{"formula": "Rb8Cu3Pd9S16", "sg": "P2/m", "xc": "r2SCAN+rVV10", "formation enthalpy [eV per atom]": -0.8}
{"formula": "orthorhombic Cr3OsO6F2", "sg": "Immm", "xc": "r2SCAN+rVV10", "formation enthalpy [eV per atom]": -2.2}